DFT results

Q: What does r²SCAN give for NiAs-type iron monoantimonide(11-22) surface?
A: The electron work function is 4.5 eV.